Simulation summary

CaAuZn₂Ge [I4mm]
functional: GGA-PBEsol
basal-plane ρλ: 15.80 10⁻¹⁶ Ω m²
ρλ figure of merit for c-axis transport: 10.33 10⁻¹⁶ Ω m²
Poisson's ratio from the Hill-averaged bulk and shear moduli: 0.334
longitudinal sound speed in the polycrystalline material: 3.916 km s⁻¹
transverse acoustic velocity vT in polycrystalline form: 1.954 km s⁻¹
Debye temperature (elastic): 245.1 K

Ni₂B (dinickel boride) [I4/mcm], under uniaxial strain of +2.4% in the [001] direction, other dimensions fixed
functional: rev-vdW-DF2
DOS near EF (about ±0.2 eV): 0.599 states/eV per atom

HfWGaC [P-3m1]
functional: revTPSS
DOS near EF (about ±0.2 eV): 0.353 states/eV per atom

Hg2Pd3 [C2/m]
functional: HSE06 hybrid DFT
remark: without LO-TO splitting
highest optical phonon frequency at Γ: 165 cm⁻¹